Simulation summary

Q: What does r²SCAN+rVV10 give for monoclinic Sr2GeP2 (space group P21/c, No. 14)?
A: The hole mass (at 9° from the normal to the ab plane) is 0.76 m_e, the hole mass (at 9° from a) is 1.4 m_e and the hole mass (along b) is 1.9 m_e.

Task: estimate the r²SCAN result for orthorhombic Li2SbAsS4 (space group Imma, No. 74).
Answer: hole mass (along c) 0.75 m_e, hole mass (along b) 1.1 m_e and hole mass (along a) 1.6 m_e

Q: What does r²SCAN give for tetragonal BeCdS2 (space group I-42d, No. 122)?
A: The hole mass (in the ab plane) is 0.93 m_e and the hole mass (along c) is 0.77 m_e.

Task: estimate the r²SCAN result for RbTaSi3O9 (space group P-6c2).
Answer: hole mass (in the ab plane) 7.9 m_e and hole mass (along c) 1.1 m_e

Q: What does r²SCAN give for Ca2ThSi8O20 (space group I422)?
A: The hole mass (in the ab plane) is 22 m_e and the hole mass (along c) is 2.6 m_e.

Q: What does r²SCAN+rVV10 give for Rb3DySc2Te6 (space group C2/m)?
A: The hole mass (along a) is 0.34 m_e, the hole mass (along b) is 0.34 m_e and the hole mass (normal to the ab plane) is 2.9 m_e.

Q: What does r²SCAN+U+rVV10 give for monoclinic CoNaKBr4 (space group P21/m, No. 11)?
A: The hole mass (along b) is 3.7 m_e, the hole mass (at 8° from the normal to the bc plane) is 6.6 m_e and the hole mass (at 8° from c) is 25 m_e.

Q: What does r²SCAN give for K3Na(NO3)2 (space group P-3m1)?
A: The hole mass (in the ab plane) is 9.5 m_e and the hole mass (along c) is 44 m_e.

Q: What does r²SCAN+U+rVV10 give for triclinic CoPO3F·3H2O (space group P-1, No. 2)?
A: The hole mass (at 9° from [1−10]) is 4.7 m_e and the hole mass (at 19° from [110]) is 7.0 m_e.

Q: What does r²SCAN+U give for rhombohedral Co3MgBiO8 (space group R-3m, No. 166)?
A: The hole mass (in the ab plane) is 3.1 m_e and the hole mass (along c) is 17 m_e.

Q: What does r²SCAN give for tetragonal Sn2PtOsNb2 (space group I-42d, No. 122)?
A: The hole mass (in the ab plane) is 0.68 m_e and the hole mass (along c) is 4.9 m_e.

Q: What does r²SCAN+U give for orthorhombic CrMn2NaF8 (space group Cmmm, No. 65)?
A: The hole mass (along c) is 1.6 m_e and the hole mass (along b) is 4.6 m_e.